Calculated properties

crystal & case & theory & remark & result \\
\hline
MoF5 + SiI3 → MoF4 + SiFI3 reaction with all species adsorbed on Si-terminated Mo3Si(110) & - & rev-vdW-DF2 & this method missed its lab check & E$_{act}$ vs. separately adsorbed reactants 1.26 eV \\
bare (0001) face of alpha-phase Al$_2$O$_3$ & ligand transfer O* + MoF6 → O-MoF5* + F*, which hands F to a top Al atom (originally bonded to 3 O), 1.37 nm² cell & rev-vdW-DF2//r2SCAN+rVV10 & not checked against measurements & binding energy of the reactant on the surface before reaction (negative if bound) -2.04 eV \\
breaking of the Al-O bond by aqueous F⁻ in aluminum silicate modeled as the cluster Al(OH)$_2$(H$_2$O)-OSi(OH)$_3$ & 3 further explicit waters, etchant at 1 mol/L, a path on which the metal first binds the new group & B3LYP-D4/C-PCM & this method missed its lab check; the metal has fewer neighbors than in many solids, so may react far more easily than its film; the metal may hold too few waters; ωB97M-V's barriers on metals are below measured ones; forms with a further bridge, which can be much lower, were left out & ΔG(lower → upper point) at T = 25 °C using the barrier-determining pair from ωB97M-V 68.2 kJ/mol \\
reaction [Mg(H$_2$O)$_6$]²⁺ + C$_6$H$_4$O$_2$²⁻ ⇌ [Mg(C$_6$H$_4$O$_2$)(H$_2$O)$_4$] + 2 H$_2$O in aqueous solution & ligand, in any protonation state: catecholate & r2SCAN-D4/SMD//B3LYP-D4 with no outer waters & the same calculation in ωB97M-V/SMD missed its lab check; the method's mean absolute error on like measurements is 8.8 log units & common logarithm of the equilibrium binding constant at 25 °C 19.5 \\
MoOCl$_4$* decomposition to MoCl$_4$* + O* over Mo/N-terminated β-Mo$_2$N(001) & - & rev-vdW-DF2 & this method missed its lab check; it probably has a faster way to split & E$_a$ from the adsorbed reactant 1.47 eV; saddle-point energy with respect to the gaseous reactant -4.83 eV \\
the reaction CH3CHCHC* → CH2CHCHC* + H* on Ru/Si-terminated CsCl-type RuSi(110) & - & RPBE//rev-vdW-DF2 & - & E$_a$ from the adsorbed reactant 1.04 eV \\
amorphous TiO2 with 4.1 OH per nm² & reaction O-H* + HfCl4 → O-HfCl3* + HCl at a full inhibitor layer of 3-hexyne (bound by hexyne + H* → C6H11*; 2.7 per nm²), less one molecule per cell,, 1.46 nm² cell & r2SCAN+rVV10 & not checked against measurements; one patch of a glass that a learned potential made; the separated products may be too high & E(separated products) − E(separated reactants) -0.68 eV \\
a-SiO$_2$ with an OH site density of 4.1 sites/nm² & tricarbonyl(trimethylenemethane)ruthenium adsorbed on a full inhibitor layer of benzotriazole (bound by benzotriazole + OH* → C6H4N3* + H2O; 2.1 per nm²), 1.45 nm² cell & transition-state theory on optB88-vdW//r2SCAN+rVV10 & not checked against measurements; one patch of a glass that a learned potential made; the slab has a lower form; with estimated vibrations & Arrhenius activation energy E$_a$,des for desorption of the intact molecule, T = 250 °C 0.94 eV; lg(k$_{des}$/s⁻¹), molecular desorption, T = 150 °C 6.3; lg(k$_{des}$/s⁻¹), molecular desorption, T = 250 °C 8.5; lg(k$_{des}$/s⁻¹), molecular desorption, T = 350 °C 9.9 \\
a-In–Ga–Zn–O with cation ratio In:Ga:Zn = 5:1:3 & hydroxyl's O at interstitial H (charge +1) & LAK with a full core hole on r2SCAN geometries & such values missed their lab check; a learned potential made the glass; some sites aren't minima in HSE06; some sites include a lasting rearrangement of the glass & site-averaged oxygen K-edge X-ray absorption centroid shift (16 sites, each referenced to the same atom without the defect) 1.00 eV; defect-induced shift of the O K-edge XAS centroid for the same atom (lowest of 16 sites) 0.31 eV; O K-edge absorption centroid shift relative to the same atom without the defect, maximum over 16 sites 1.31 eV; standard deviation (1σ) of the O K-edge absorption centroid shift over 16 sites 0.26 eV; site-averaged oxygen K-edge X-ray absorption centroid shift (6 sites bonded to 2 indium and 1 zinc atoms, each referenced to the same atom without the defect) 0.80 eV; shift of the centroid of the O K-edge absorption (relative to the same atom without the defect, mean over the 5 sites where it's bonded to 3 In) 1.14 eV \\
vacuum-separated ZrO$_2$ (011) slab containing 8 cation planes and constructed from the non-centrosymmetric orthorhombic structure (space group Pca2_1) & polar axis c, in-plane lattice relaxed, with areas as cut, with 1 × (OH⁻ added on the positive face and H⁺ added on the negative face) per 38 Å² cell & r2SCAN+rVV10 & not checked against measurements; rough, as the bare film leaves this phase & E$_{ads}$ per charge pair put on the faces of the bare film by taking up H$_2$O (negative if favourable) 0.129 eV \\
the reaction CH2CH(O)CHC* → CHCH(O)CHC* + H* on Ir(111) & - & RPBE//rev-vdW-DF2 & not checked against measurements & reaction energy with each species adsorbed separately 0.45 eV \\
polar orthorhombic (Pca21) ZrO$_2$ with Ni on 3.12% of the cation sites and compensating vacancies on 1.56% of the O sites & stress-free, one quasi-random Zr31NiO63 cell, uniform polarization reversal with the polar and spacer layers swapping roles & r2SCAN & the same calculation in r2SCAN+rVV10 missed its lab check; real films switch at far lower fields & theoretical intrinsic coercivity from the steepest slope of the polarization-reversal path, forward 9.7 MV/cm; intrinsic coercive field from max. dE/dP along the path, backward switching 7.0 MV/cm \\
gas-phase reaction [GaMe2(OEt)]2 → 2 GaMe2(OEt) & - & a collision-limit estimate on PBE0-D3(BJ) & not checked against measurements & log10(k∞,max/s⁻¹) at 200 °C 0.3; log10(k∞,max/s⁻¹) at 300 °C 3.8; log10(k∞,max/s⁻¹) at 400 °C 6.2 \\
a 5-atom Mg cluster on graphene & lowest flat-lying form & r2SCAN+rVV10 & - & shortest Mg-Mg distance in the cluster 3.00 angstrom; d$_{min}$ to surface C 2.86 angstrom; net Hirshfeld spin moment of the cluster 0.7 Bohr magnetons; metal–support adhesion energy of the whole cluster, with the free cluster held in its adsorbed shape (positive if bound) 1.10 eV \\
P63mc phase of ZnO incorporating 2.6×10²¹ Sc atoms per cm³ in place of 6.25% of its Zn atoms & periodic array of neutral dopants, at the undoped r2SCAN lattice, no spin-orbit coupling & HSE06 on r2SCAN geometries & not checked against measurements & dopant scattering strength for electrons 1.05 eV from the band edge at scattering vector 0.60 Å⁻¹, as rms matrix element times cell volume 14 eV Å³ \\
Sn-doped 4H-SiC (P6₃mc, 1.56% of Si sites substituted, 7.6×10²⁰ cm⁻³) & periodic array of neutral dopants, site beside 4 C (hexagonal), at the undoped r2SCAN lattice, site symmetry 3m, no spin-orbit coupling & TASK on r2SCAN geometries & the same calculation in HSE06 missed its lab check; another form is close in energy, and other methods may prefer it & calculated dopant-induced band-gap change ΔE$_g$ between host-derived band edges -0.003 eV \\